Calculated properties

crystal; symmetry; system; theory; remark; result
monoclinic HfO2; P21/c; F on O's site next to Mg on Hf's site, charge -1, on the O site with 3 Hf at 2.04 to 2.14 Å, atom: Mg with 6 O at 2.01 to 2.48 Å and 1 F at 2.19 Å, part of the defect; r2SCAN; -; net Bader charge on Mg in the ground state 1.71 e
IrAl; Pm-3m, cubic; Mg on Al's site at the antiphase boundary on (110), shift vector 1/2[1-11], laterally offset from the ideal fault structure; r2SCAN; -; "Bader charge of Mg at the site nearest the fault plane 1.62 e; shortest interatomic distance from Mg at the site adjacent to the fault plane (closest site) 2.628 Å; Bader charge of Mg far from the fault 1.64 e; Mg nearest-neighbour distance far from the fault plane 2.632 Å; relaxation volume at a bulk-like site far from the fault plane 1.0 Å^3"
bare MgO(100) surface; -; "surface Mg atom (bonded to 5 O, and to Cl of the adsorbate; 0.2 Å above the adsorbate-free surface's top heavy atom) beside reacted HCl (split into Cl (on Mg) and H (on O)), at a coverage of 0.71/nm²"; r2SCAN on r2SCAN+rVV10 geometries; other products may be lower; "Mg Bader charge (ground state) 1.68 e; Bader atomic charge q(Mg) in the core-hole final state, hole charge counted 2.25 e"
TiSi2; Fddd, orthorhombic; Mg(Ti) center; r2SCAN; -; "Mg Bader charge 1.62 e; Mg magnetic moment 0.0 μB; trace of the relaxation volume tensor 6.0 Å^3; minimum Mg-Si distance 2.64 Å; minimum Mg-Ti distance 3.20 Å"
Mg adatom on freestanding h-BN monolayer with one B vacancy and 3 O substituents on its rim; -; at the site where it adsorbs; r2SCAN+rVV10; -; "net Bader charge of Mg 0.08 e; Hirshfeld spin moment of Mg 0.00 μB; N↑ − N↓ 0 μB; minimum Mg–O distance 3.40 Å"
single Mg adatom on substrate-free graphene with a Stone-Wales defect; -; at the site where it adsorbs; r2SCAN+rVV10; -; "net Bader charge of Mg 0.96 e; Hirshfeld spin moment of Mg 0.77 μB; N↑ − N↓ 0 μB; minimum Mg–C distance 2.43 Å"
low quartz (SiO2); -; K(i)-Mg(Si) associate, charge -1, atom: Mg with 4 O at 1.85 to 1.95 Å, part of the defect; r2SCAN; -; net Bader charge on Mg in the ground state 1.67 e
ZnO; P6_3mc, hexagonal; Mg on Zn's site at the I1 stacking fault on (0001), charge state 0; r2SCAN; -; "Bader charge of Mg at the site nearest the fault plane 1.74 e; shortest interatomic distance from Mg at the site adjacent to the fault plane (closest site) 1.962 Å; Bader charge of Mg far from the fault 1.74 e; Mg nearest-neighbour distance far from the fault plane 1.962 Å; relaxation volume at a bulk-like site far from the fault plane 0.0 Å^3"
interstitial Mg atom in organosilicate glass (SiCOH) with 25% CH2 bridges; -; q = +1, average of the lowest-energy sites of the cells; r2SCAN; the glass is a bond-switching model; "net Bader charge of Mg 1.07 e; N↑ − N↓ 1 μB"
β-Ga2O3; C2/m; Mg on Ga's site next to a vacancy of O, charge -1, on the O site with 3 Ga at 1.84 to 1.94 Å and the Ga site with 6 O at 1.94 to 2.07 Å, atom: Mg with 5 O at 1.97 to 2.09 Å, part of the defect; r2SCAN; the vacancy's electrons may be shared out unevenly; net Bader charge on Mg in the ground state 1.67 e
clean Cu(111); -; Mg atom (bonded to 4 C, and to 4 Cu of the surface) of intact adsorbed MgCp2, at a coverage of 1.14/nm²; r2SCAN on r2SCAN+rVV10 geometries; "partly dissociated, with a bond stretched by over 18%; at best metastable, as a reacted form is lower"; "Mg Bader charge (ground state) 1.55 e; Bader atomic charge q(Mg) in the core-hole final state, hole charge counted 1.34 e; increase in the adsorbate's Bader electron population with the core hole (an overestimate of the charge transfer) 1.15"
Mg single atom + V_Se(top) in free-standing InSe monolayer; -; adatom binding site reached from the lower side; r2SCAN+rVV10; -; "net Bader charge of Mg 1.63 e; Hirshfeld spin moment of Mg 0.00 μB; N↑ − N↓ 0 μB; minimum Mg–Se distance 2.46 Å"